First-principles data

compound & space group & case & method & remark & result \\
\hline
CuNbGe & I4/mmm & - & GGA-PBEsol & - & formation energy -0.36 eV/atom \\
Ca$_{6}$TiO$_{8}$ & Fm$\bar{3}$m & - & SCAN & - & hole mass (harmonic mean over directions) 1.260 m_e \\
AgGaPH & P3m1 & - & r2SCAN meta-GGA & - & formation energy 0.08 eV/atom \\
Rh$_{2}$In$_{2}$Sn & P$\bar{3}$m1 & under biaxial strain of +1.5% in the (0001) plane & BLYP & - & volume 21.8 Å³/atom \\
Cs4Zn2SnSi & Amm2 & - & LC-ωPBE+SOC & without LO-TO splitting & highest zone-center phonon frequency 363 cm-1 \\
Y$_{2}$AgO$_{2}$ & I4/mmm & - & HSE06 hybrid DFT & - & volume 18.3 Å³/atom \\
Al$_{6}$PAs$_{2}$Sb$_{3}$ & P3m1 & - & DFT-LDA & doubtful: the gap is so narrow that the bands may be inverted & hole mass (harmonic mean over directions) 0.249 m_e \\
SrSn$_{2}$N$_{2}$ & R$\bar{3}$m & - & vdW-DF2 & - & volume 22.1 Å³/atom \\
RhPd$_{3}$Zn$_{4}$ & P4/mmm & - & GGA-PBEsol & - & volume 13.5 Å³/atom \\
MgYScHfO$_{6}$ & R3 & - & SevenNet-0 (machine-learned potential) & - & bulk modulus 143 GPa \\
tetragonal SrHfO3 & I4/mcm & +3% biaxial strain in the (001) plane & r2SCAN meta-GGA & - & strain normal to the (001) plane -1.355 % \\
D03 Ta$_{3}$W & - & - & r2SCAN meta-GGA & - & phonon-limited resistivity at 300 K 10.2 μΩ cm \\